Computed values

According to r2SCAN+rVV10, a C atom (in C3H7O; bonded to 3 H and C; one of 2 alike) of reacted acetone (turned into C3H7O (with H from the slab, on Si)) on (111) face of silicon whose topmost atoms each carry a single hydrogen atom (coverage 0.87 per nm²) (remark: other products may be lower) has a carbon–hydrogen bond length of 1.09 Å, a length of the C–C bond of 1.51 Å and a height relative to the topmost heavy atom of the surface before adsorption of 3.4 Å. At the r2SCAN+rVV10 level, a C atom (bonded to 3 H and Si; one of 2 alike) of intact adsorbed SiMe2(NMe2)2 on clean (110)-oriented In0.5Ga0.5As surface (coverage 0.69 per nm²) (remark: the alloy is an ordered stand-in) shows a carbon–hydrogen bond length of 1.09 Å, a carbon–silicon bond length of 1.86 Å and a height relative to the topmost heavy atom of the surface before adsorption of 3.4 Å. According to r2SCAN+rVV10, a C atom (in C10H24N3W; bonded to 3 H and C; one of 6 alike) of the adsorbed product of the step O-H* + W(NtBu)2(NMe2)2 → O-W(NtBu)2(NMe2)* + HNMe2 on hydroxylated α-Al2O3(0001), with 15.3 bridging OH per nm² (coverage 0.73 per nm²) (remark: the product may have lower forms) has a carbon–hydrogen bond length of 1.09 Å, a length of the C–C bond of 1.54 Å and a height relative to the topmost heavy atom of the surface before adsorption of 3.2 Å. According to r2SCAN+rVV10, a C atom (in C6H14N; bonded to H, N and 2 C; one of 2 alike) of the adsorbed product of the step SiH3(NiPr2) → SiH3* + NiPr2* on bare AlN(10-10) (coverage 1.08 per nm²) (remark: the product may have lower forms) has a carbon–hydrogen bond length of 1.10 Å, a carbon–nitrogen bond length of 1.51 Å, a length of the C–C bond of 1.54 Å and a height relative to the topmost heavy atom of the surface before adsorption of 2.6 Å. At the r2SCAN+rVV10 level, a C atom (bonded to 3 H and C; 2.3 Å above the adsorbate-free surface's top heavy atom; one of 3 alike) of intact adsorbed Hf(NEtMe)4 on bixbyite In2O3 exposing an adsorbate-free (111) plane (coverage 0.56 per nm²) shows a carbon–hydrogen bond length of 1.09 Å and a length of the C–C bond of 1.52 Å. According to r2SCAN+rVV10, a C atom (bonded to H and 2 C, and to Ta of the surface; C-C 1.45 to 1.46 Å, C-surface Ta 2.36 Å; one of 2 alike) of intact adsorbed CoCp2 on clean, distorted cubic TaN(100) surface (coverage 0.65 per nm²) (remark: the thin slab distorts; the surface is metastable, as it has a lower form; partly dissociated, with a bond stretched by over 18%) has a carbon–hydrogen bond length of 1.09 Å and a height relative to the topmost heavy atom of the surface before adsorption of 1.7 Å. At the r2SCAN+rVV10 level, a C atom (bonded to H, O and 2 C) of intact adsorbed iPrOH on hydroxylated (0001) slab of hexagonal La2O3 (OH coverage: 10.0 nm⁻²) (coverage 0.83 per nm²) (remark: one of several forms of this termination; the surface is metastable, as it has a lower form) shows a carbon–hydrogen bond length of 1.10 Å, a carbon–oxygen bond length of 1.42 Å, a length of the C–C bond of 1.52 Å and a height relative to the topmost heavy atom of the surface before adsorption of 2.0 Å. At the r2SCAN+rVV10 level, a C atom (in C2H5; bonded to 2 H and C, and to Si of the surface) of reacted GaEt3 (split into C4H10Ga (on Ge) and C2H5 (on Si)) on buckled-dimer Si0.5Ge0.5(100)p(2×2) surface without adsorbates (coverage 0.82 per nm²) (remark: one random arrangement of the alloy; other products may be lower) shows a carbon–hydrogen bond length of 1.10 Å, a length of the C–C bond of 1.53 Å, an adsorbate–surface C–Si bond length of 1.89 Å and a height relative to the topmost heavy atom of the surface before adsorption of 1.4 Å. At the r2SCAN+rVV10 level, a C atom (bonded to 3 H and Si) of intact adsorbed SiMeCl3 on Ru(0001), with a quarter layer of O in hcp hollows (2×2) (coverage 0.99 per nm²) (remark: at best metastable, as a reacted form is lower) shows a carbon–hydrogen bond length of 1.09 Å, a carbon–silicon bond length of 1.83 Å and a height relative to the topmost heavy atom of the surface before adsorption of 2.8 Å. According to r2SCAN+rVV10, a C atom (in C8H13Pt; bonded to 3 H and Pt; C-Pt 2.05 Å) of the adsorbed product of the step Pt(MeCp)Me3 → Pt(MeCp)Me2* + Me* on bare Rh(111) surface (coverage 1.01 per nm²) (remark: the product may have lower forms) has a carbon–hydrogen bond length of 1.09 Å and a height relative to the topmost heavy atom of the surface before adsorption of 4.7 Å. At the r2SCAN+rVV10 level, a C atom (bonded to H, 2 C and Ru; C-C 1.44 to 1.49 Å, C-Ru 2.22 Å; one of 2 alike) of intact adsorbed Ru(EtCp)2 on bare Ge(100) in the p(2×2) buckled-dimer reconstruction (coverage 0.78 per nm²) (remark: partly dissociated, with a bond stretched by over 18%) shows a carbon–hydrogen bond length of 1.08 Å and a height relative to the topmost heavy atom of the surface before adsorption of 0.2 Å. According to r2SCAN+rVV10, a C atom (in C2H6N; bonded to 3 H and N; one of 2 alike) of the adsorbed product of the step SiMe3(NMe2) → SiMe3* + NMe2* on W(110) with one threefold-site O atom per two top-layer W atoms (2×1 periodicity) (coverage 0.88 per nm²) (remark: the product may have lower forms) has a carbon–hydrogen bond length of 1.09 Å, a carbon–nitrogen bond length of 1.48 Å and a height relative to the topmost heavy atom of the surface before adsorption of 1.7 Å. According to r2SCAN+rVV10, a C atom (bonded to 2 H, C and Al; one of 3 alike) of intact adsorbed AlEt3 on NH-terminated TiN(111) (1 ML of NH on the sites of the next N layer) (coverage 1.08 per nm²) (remark: an idealized termination) has a carbon–hydrogen bond length of 1.10 Å, a length of the C–C bond of 1.53 Å, a carbon–aluminum bond length of 2.01 Å and a height relative to the topmost heavy atom of the surface before adsorption of 3.0 Å. At the r2SCAN+rVV10 level, a C atom (in CH3; bonded to 3 H, and to Pt of the surface) of the adsorbed product of the step GaMe3 → GaMe2* + Me* on bare Pt(111) (coverage 0.94 per nm²) (remark: the program warned about the relaxation's electronic state; the product may have lower forms) shows a carbon–hydrogen bond length of 1.09 Å, an adsorbate–surface C–Pt bond length of 2.05 Å and a height relative to the topmost heavy atom of the surface before adsorption of 2.3 Å. At the r2SCAN+rVV10 level, a C atom (in C2H6In; bonded to 3 H and In; C-In 2.17 Å) of reacted InMe3 (split into C2H6In (on In and P) and CH3 (on P)) on clean (110)-oriented InP surface (coverage 0.68 per nm²) (remark: other products may be lower) shows a carbon–hydrogen bond length of 1.09 Å and a height relative to the topmost heavy atom of the surface before adsorption of 3.3 Å. According to r2SCAN+rVV10, a C atom (in C9H21O3Ti; bonded to 3 H and C; one of 6 alike) of reacted Ti(OiPr)4 (split into C9H21O3Ti (on O and Zr) and C3H7O (on Zr)) on bare (-111) surface of monoclinic ZrO2 (coverage 0.56 per nm²) (remark: other products may be lower) has a carbon–hydrogen bond length of 1.09 Å, a length of the C–C bond of 1.52 Å and a height relative to the topmost heavy atom of the surface before adsorption of 2.8 Å.